Task: estimate the r²SCAN+rVV10 result for a single Hf atom adsorbed on Cu(111).
Answer: distance to the closest Cu atom at the energetically most favorable site 2.41 Å, elevation above the unadsorbed surface's outermost atom at the energetically lowest site 1.84 Å, net atomic charge from Bader analysis at the most stable site 1.09 e and magnitude of the adatom's Hirshfeld magnetic moment (spin only) at the lowest-energy site 0.49 μ_B

Q: What does r²SCAN+rVV10 give for the reaction Ge-O + HCl → Ge-Cl + H-O of one molecule with one Ge-O bond in vitreous GeO2 (one bond chosen as representative, 1.74 Å long, coordination 4 O at the attacked Ge and 2 Ge at the leaving O, angle at that O 126°) (remark: a learned potential made the glass)?
A: The ZPVE contribution to the reactant-complex energy (w.r.t. the infinitely separated molecule and glass) is 0.06 eV.

Task: estimate the TASK result for an N vacancy with added Cl near the interface of SiO2 on GaN(1-100) (0.5 Å into the GaN from interface 1) (remark: one site in one model; a metastable level in HSE06; includes a wider rearrangement of the stack; its depth differs with its charge; the same calculation in HSE06 missed its lab check).
Answer: trap energy ET − EV for the +2/+1 transition, with respect to the GaN valence band 2.64 eV and trap energy ET − EV for the +1/0 transition, with respect to the GaN valence band 0.89 eV

Q: What does LAK on r²SCAN geometries give for a Ga atom (bonded to 5 O at 1.90 to 2.00 Å) in amorphous-phase Ga2O3 (defect-free, melt-quenched sample 6) (remark: such values missed their lab check; a learned potential made the glass)?
A: The ⁷¹Ga quadrupolar coupling constant C_Q is 22.3 MHz.

Task: estimate the r²SCAN ΔSCF result for an In atom (with a share of the trapped electrons; neighbours O at 2.11, 2.12 and 2.13 Å; nearest metal Ga at 2.62 Å; 5.15 Å from the defect) at an O vacancy holding one H (charge -1; as H on metal; the missing O was bonded to 3 Ga; nearest metals Ga at 1.8 Å, Ga at 1.8 Å, Ga at 2.6 Å, Ga at 3.4 Å and Ga at 3.5 Å) in amorphous InGaO_x (In/Ga = 1/5) (remark: not checked against measurements; a learned potential made the glass; metals trap two of the electrons, and in HSE06 such forms are almost never as stable as charge +1; includes a lasting rearrangement of the glass; without the cell's charged background, about 0.2 eV higher per unit of positive charge).
Answer: ΔEB(In 3d) with respect to the pristine-film In average -0.11 eV

Q: What does HSE06 give for the complex formed by magnesium incorporated on the gallium sublattice and lithium incorporated on the gallium sublattice in GaN (charge -1, spin 1, about Cs symmetry, nucleus: N with 3 Ga at 1.96 Å and 1 Li at 2.27 Å, 3.55 Å from the atom with the most spin)?
A: The principal component of A(¹⁴N) with the smallest absolute value is -4.59 MHz, the ¹⁴N A-tensor eigenvalue of intermediate magnitude is -4.79 MHz, the ¹⁴N HFC tensor principal value of greatest magnitude is 48.9 MHz and the core-polarization correction to the ¹⁴N Fermi-contact hyperfine coupling is -18.1 MHz.

Q: What does RPBE//r²SCAN+rVV10 give for the ligand transfer F* + HBr → Br* + HF, which hands Br to a top Mg atom (originally bonded to 5 F) on MgF2(110) (1.58 nm² cell) (remark: not checked against measurements; the ligand ends on another atom)?
A: The reaction energy at infinite separation of both reactants and products is 0.62 eV.

Task: estimate the PBEsol on r²SCAN geometries result for Pd migration by the vacancy mechanism in Mo3Al [Pm-3n] (on Mo's site, paired with a vacancy of Mo) (remark: not checked against measurements).
Answer: Eb(solute–vacancy), with Eb > 0 for attraction 1.00 eV